First-principles data

Compound  Space group  System  Functional  Remark  Result
monoclinic HfO2  P2_1/c, monoclinic  cobalt substitutional on hafnium (Co_Hf), total magnetization (μB): 3 for q = +2, 2 for q = +1, metastable minimum for q = +2  HISS  the same atoms are lower as another defect; the spin is unsure; the host also self-traps holes; from an extrapolated curve; such barriers missed their lab check, and real ones can be far lower  Eb (Marcus), hole capture, q = +1 0.09 eV
quartz (SiO2)  P3_221, trigonal  oxygen–silicon divacancy (V_O–V_Si), total magnetization (μB): 0 for q = 0, 1 for q = -1, metastable minimum for q = -1  HISS  a lower electronic state was found; the carrier changes its orbital on the way; one vibration describes it poorly; such barriers missed their lab check, and real ones can be far lower  non-radiative electron-capture barrier by Marcus theory, starting from charge state 0 0.00 eV; classical hole-capture energy barrier from the crossing of the configuration-coordinate curves, initial charge -1 0.03 eV; Eb (Marcus), hole capture, q = -1 0.00 eV
Si  -  substitutional chlorine (Cl_Si), spin state with total moment 0 μB for defect charge +1 and 1 μB for defect charge 0  HISS  the spin is unsure; may be a broken-symmetry spin state; other motions may carry the capture; such barriers missed their lab check, and real ones can be far lower  non-radiative electron-capture barrier by Marcus theory, starting from charge state +1 0.07 eV; Eb (Marcus), hole capture, q = 0 0.46 eV
4H-SiC  -  calcium substitutional on silicon (Ca_Si), Si_k site, net magnetic moment 1 μB when the charge is +1 and 2 μB when it is 0  HISS  the spin is unsure; may be a broken-symmetry spin state; such barriers missed their lab check, and real ones can be far lower  Eb (Marcus), hole capture, q = 0 0.09 eV